Calculated properties

Sc5Ir3 [P63/mcm], neutral hydrogen at an interstitial site, 32-atom simulation cell, Ir-rich chemical potentials by r2SCAN+D3(BJ) => defect formation enthalpy ΔHf -0.93 eV
Y6Rh2AlIn5Ge4 [Amm2] by DFT-r2SCAN => D_calc 6.991 g cm⁻³, average nearest-neighbor distance 2.801 Å, cell length a 8.589 Å, lattice constant b 12.56 Å, unit-cell parameter c 7.183 Å, Al–neighbour distance averaged over the 6 closest atoms 2.764 Å
C15 LaCo2 by DFT-HSE06 => ΔEf 0.06 eV per atom
LaIr2SnSb [P4/nmm], (100) surface, 6.6 Å film by HISS+SOC => near-Fermi-level density of states (DOS, window half-width ≈ 0.2 eV) 0.547 states/eV per atom
Ti5Ru [P63/mmc] by r2SCAN-L => near-Fermi-level density of states (DOS, window half-width ≈ 0.4 eV) 1.408 states/eV per atom
V2Mo7 [P-3m1] by DFT-HSE06 => near-Fermi-level density of states (DOS, window half-width ≈ 0.4 eV) 0.432 states/eV per atom
TaNb4Ge3 [I4/mcm] by PET-OMAD-S (machine-learned potential) => bulk modulus K 176 GPa
Si2GeN4 [P21/m], neutral silicon-site vacancy (site 2 of 2), calculated in a cell of 28 atoms by DFT-r2SCAN => calculated largest energy gap near the Fermi level 2.708 eV, calculated energy gap between occupied and unoccupied states 0.000 eV
MgMn2Pd5 [C2/m], substitutional cadmium impurity at the palladium site (next to 2 Mg, 4 Mn and 6 Pd), 1/20 substitution by DFT-PBEsol (remark: doubtful: it relaxed to a cell whose proportions differ from the given one's by over 8%) => energy of substitution 0.45 eV
Sc4RhPd2Ag [R-3m], (10-10) surface, 4.0 Å film by DFT-HSE06 => calculated band gap 0.00 eV
MgPb3S3Se [P1], neutral lead-site vacancy (site 1 of 3), relative to the pure elements, supercell of 32 atoms by AM05 (remark: doubtful: it includes the strain energy of another functional's geometry) => defect formation enthalpy ΔHf 2.34 eV
Sn3S4Se2 [R3], nanosheet, 2-layer-thick film by HISS => calculated band gap 2.14 eV
Nb4AlC3 MAX phase, substitutional silicon impurity at the carbon site (site 1 of 2), doped with 4.17% silicon by MS-PBEl => near-Fermi-level density of states (DOS, window half-width ≈ 0.4 eV) 0.312 states/eV per atom
Ti7Co6 [R-3m], neutral oxygen at an interstitial site, calculated in a cell of 52 atoms by DFT-r2SCAN => near-Fermi-level density of states (DOS, window half-width ≈ 0.4 eV) 1.008 states/eV per atom
PdCuSn [I4/mmm], neutral Sn-on-Cu antisite, 30-atom cell by DFT-r2SCAN => near-Fermi-level density of states (DOS, window half-width ≈ 0.4 eV) 0.314 states/eV per atom
CoIn5 [I4/mcm] by DFT-HSE06 => near-Fermi-level density of states (DOS, window half-width ≈ 0.4 eV) 0.329 states/eV per atom
ordered ReS0.5Se1.5 [P-1], nanosheet, thickness 1 layer by DFT (LDA) => calculated Eg^dir 1.370 eV
Hf2ZrSeTe5 [P3m1], substitutional niobium impurity at the hafnium site (next to 6 Te), 1/8 substitution by rVV10 => near-Fermi-level density of states (DOS, window half-width ≈ 0.4 eV) 0.331 states/eV per atom
CuZn2Al [Pmmn] by DFT (LDA) (remark: doubtful: it includes the strain energy of another functional's geometry) => ΔEf -0.08 eV per atom
RuIr8, (110) film, about 12 Å thick ({100} on the underlying cubic axes), with Co for the outermost Ir by DFT-HSE06 => calculated band gap 0.00 eV
Zr2Ti2VC5 [R-3m], neutral V vacancy, 40-atom cell by DFT-HSE06 => near-Fermi-level density of states (DOS, window half-width ≈ 0.4 eV) 0.211 states/eV per atom
ordered GeSe0.5Te0.5 [Pmc21] by GLLB-SC => hole effective mass (harmonic mean over directions) 0.554 m_0
Ti2TaMo6 [C2/m] by DFT-PBEsol => mean atomic volume 15.6 Å3/atom
Rb2PdP2 [Cmcm], (100) facet, slab thickness = 13.0 Å by HSEsol => calculated band gap 1.05 eV
Mg8La [I4/mmm] by r2SCAN+SOC => near-Fermi-level density of states (DOS, window half-width ≈ 0.2 eV) 0.388 states/eV per atom
ZrSnS3Se [Pmn21], sheet, 5 layers by r2SCAN+D3(BJ)-ATM (remark: doubtful) => valence band maximum below the vacuum level 6.52 eV
ScPd5Zn4 [P4/mmm], (101) facet, slab thickness = 9.3 Å by r2SCAN+SOC => vacuum work function 4.16 eV
Mg5GaSn [P4/mmm], neutral gallium antisite on the tin site, calculated in a cell of 28 atoms by DFT-HSE06 => near-Fermi-level density of states (DOS, window half-width ≈ 0.4 eV) 0.253 states/eV per atom
Cs2AgCl7 [I4/mmm], (010) surface, 7.6 Å film by PET-OMat-S (machine-learned potential) => γ_surf 0.06 J/m^2
HfSn2GeO8 [Immm], (010) facet, slab thickness = 10.0 Å by DFT-r2SCAN => valence band maximum below the vacuum level 7.18 eV
YIr2P2, (100) surface slab, ~8 Å thick, indexed on the ordered crystal's axes by DFT-PBEsol => near-Fermi-level density of states (DOS, window half-width ≈ 0.2 eV) 0.494 states/eV per atom
Ir3Al4 [R-3m], (0001) facet, slab thickness = 6.7 Å by DFT (LDA) => near-Fermi-level density of states (DOS, window half-width ≈ 0.2 eV) 0.410 states/eV per atom